aluminum nitride, Li at the Al position complexed with Mg at the Al position, charge 0, spin 3/2, about Cs symmetry, nucleus: Al with 4 N at 1.86 to 1.89 Å, 1.86 Å from the atom with the most spin, mean of 2 alike by DD-PBE0 on HSE06 geometries (remark: the isotropic part lacks core polarization) => isotropic hyperfine parameter a for ²⁷Al -9.20 MHz, ²⁷Al dipolar hyperfine coupling b (A∥ = a_iso + 2b) 0.36 MHz
alpha-Al2O3 (space group R-3c), C on Al's site next to a vacancy of Al, charge 0, spin 1, about C1 symmetry, nucleus: Al with 6 O at 1.81 to 2.05 Å, 10.75 Å from the atom with the most spin by DD-PBE0 on HSE06 geometries (remark: the ground state is unsure; the isotropic part lacks core polarization) => isotropic hyperfine parameter a for ²⁷Al -11.0 MHz, ²⁷Al dipolar hyperfine coupling b (A∥ = a_iso + 2b) 0.51 MHz